Calculated properties

HSE06 on r²SCAN geometries gives an O atom (bonded to 1 In and 2 Ga; 2.55 Å from the defect) at an O vacancy with one H 2.2 Å away (charge -1; as H on metal; the missing O was bonded to 3 Ga; the metals nearest to the vacant site are Ga at 1.5 Å, Ga at 1.6 Å, Ga at 2.2 Å, In at 3.2 Å and Ga at 3.4 Å) in amorphous In-Ga oxide (In:Ga = 1:5) (remark: such values missed their lab check; a learned potential made the glass; metals trap two of the electrons, and in HSE06 such forms are almost never as stable as charge +1) a ¹⁷O quadrupole coupling constant (C_Q) of 5.05 MHz.
PBEsol on HSE06 geometries predicts that a substitutional boron atom adjacent to a substitutional boron atom in diamond (carbon) (charge -1, spin 1/2, about D3d symmetry, nucleus: C with 4 C at 1.54 Å, 4.25 Å from the atom with the most spin, mean of 6 alike) has an isotropic HFCC for ¹³C of 0.75 MHz, a dipolar part of the ¹³C hyperfine interaction, (A∥ − A_iso)/2 of 0.50 MHz and a net unpaired spin inside the atomic Voronoi polyhedron of 0.003 electrons.
r²SCAN with semicore states predicts that an O atom (bonded to 4 In at 2.11 to 2.30 Å) in amorphous In2O3 (defect-free, quenched sample 5) (remark: such values missed their lab check; a learned potential made the glass) has a ¹⁷O quadrupole coupling constant (C_Q) of 2.15 MHz.
r²SCAN ΔSCF on r²SCAN+rVV10 geometries gives a surface Hf atom (bonded to 6 O, and to I of the adsorbate; 1.3 Å below the adsorbate-free surface's top heavy atom) beside reacted HI (split into I (on Hf) and H (on O)) on pristine (-111) facet of m-HfO2 (at a coverage of 0.76/nm²) (remark: its lab check passed, but had no case like this; its calibration, in a metal, may not carry over; other products may be lower; less sure for a transition metal in a compound) a binding energy Eb of the hafnium 4f7/2 level with respect to the vacuum level of the surface without adsorbates (calibrated to one measured line) of 21.58 eV.
PBEsol gives antipolar orthorhombic (Pbca) ZrO2 with Sc on 12.5% of the cation sites and compensating vacancies on 3.12% of the O sites (clamped to the polar phase's (111) plane at +2% biaxial strain, in its own lowest orientation, one quasi-random Zr28Sc4O62 cell) (remark: not checked against measurements) an energy difference with respect to the film in the monoclinic phase of -4.1 meV per formula unit.
r²SCAN with a full core hole gives an O atom (neighbours Ga at 1.82 Å (which has 4 O), Ga at 1.87 Å (5 O), Ga at 2.03 Å (5 O); 2.81 Å from the defect) at an O vacancy (charge 0; the missing O was bonded to 1 In and 2 Ga; nearest metals Ga at 1.8 Å, In at 1.8 Å, Ga at 2.6 Å, Ga at 3.3 Å and Ga at 3.3 Å) in non-crystalline In–Ga–Zn oxide with [In]:[Ga]:[Zn] = 1:4:1 (remark: such values missed their lab check; a learned potential made the glass) an O K-edge absorption onset shift relative to the same atom without the defect of -0.20 eV and a ΔE_centroid (O K-edge XAS, relative to the same atom without the defect) of 0.02 eV.
harmonic transition-state theory on optB88-vdW//rev-vdW-DF2 gives BH2OC(CH3)(CHC(CH3)(O))* → BHOC(CH3)(CHC(CH3)(O))* + H* on Rh(100) (remark: the same calculation in rev-vdW-DF2 missed its lab check on barriers) a log10 of the reaction probability per incident gas molecule at 300 °C of 0.0.
LAK on r²SCAN geometries predicts that a Ga atom (neighbours O at 1.79, 1.83, 1.89 and 1.89 Å; nearest metal Ga at 3.00 Å; 4.53 Å from the defect) at an O vacancy with one H 2.2 Å away (charge 0; as H on metal; the missing O was bonded to 2 Ga and 1 Zn; the metals nearest to the vacant site are Ga at 1.8 Å, Ga at 2.0 Å, Zn at 2.4 Å, Ga at 3.1 Å and Ga at 3.1 Å) in amorphous Ga-Zn oxide (Ga:Zn = 5:1) (remark: not checked against measurements; a learned potential made the glass; the isotropic part lacks core polarization; this form is never the stable one in HSE06) has an isotropic hyperfine parameter for ⁶⁹Ga of 53.5 MHz, a principal hyperfine parameter Aii(⁶⁹Ga), smallest by absolute value of 49.6 MHz, a gallium-69 principal hyperfine parameter A of intermediate magnitude of 50.3 MHz and a principal ⁶⁹Ga hyperfine coupling constant of largest magnitude of 60.7 MHz.
HISS + one-dimensional multiphonon theory with HSE06 coupling predicts that zirconium substituting for yttrium in bixbyite yttrium oxide (Y site, CN = 6 (O), d_avg = 2.28 Å, M = 0 μB (q = +1), 1 μB (q = 0), metastable at q = +1) (remark: from an extrapolated curve; near or past the s-wave limit, so it only shows fast capture; such values missed their lab check badly, and real capture can be far faster) has a direct MPE electron capture cross section at 300 K (initial charge +1) of 5.3e-14 cm².
ωB97X-D3(BJ) predicts that the reactant complex of the gas-phase ligand exchange SiH2Br2 + AlH3 → SiH3Br + AlH2Br (singlet) has an entropy with respect to the infinitely separated reactants (298 K, 1 bar) of -131.5 J/(mol K) and an overall charge on the first reactant's atoms by Hirshfeld (stockholder) partitioning of 0.19 e.
r²SCAN+rVV10 predicts that a shorted BaTiO3-based FeCAP (P4mm phase, (001) orientation) with Cr(001) electrodes (17 cation planes thick, ending in BaO, bcc Cr strained to fit the film, started as one domain, polarity named as it started, planes counted from the interface that the polarization points away from) (remark: not checked against measurements; the film split into two opposed domains, so its polarization and field are only means) has an out-of-plane polar cation–anion displacement δz in cation plane 13 of -0.12 Å, an out-of-plane polar cation–anion displacement δz in cation plane 14 of -0.18 Å, an out-of-plane polar cation–anion displacement δz in cation plane 15 of -0.20 Å, an out-of-plane polar cation–anion displacement δz in cation plane 16 of -0.25 Å and an out-of-plane polar cation–anion displacement δz in cation plane 17 of -0.60 Å.
transition-state theory on r²SCAN+rVV10 gives the reaction Si-O + CH3OH → Si-OCH3 + H-O of one molecule with one Si-O bond in borophosphosilicate glass with three B and two P to 14 Si (modelled as Si28B6P4O75) (at one 1.63 Å bond picked for a low transition state, with the attacked Si bonded to 4 O, and the leaving O to 1 P and 1 Si at an angle of 151° to the bond) (remark: not checked against measurements; the glass is a bond-switching model; may be several orders of magnitude too high; rough, as the saddle's unstable mode wasn't resolved; no tunnelling or back reaction) a log10 of the first-order rate constant in s⁻¹ at 25 °C for a molecule adjacent to the bond of -1.8 and a log10 of the number of reactions per bond per second at 25 °C when equilibrated with the gas at 1 bar of -1.8.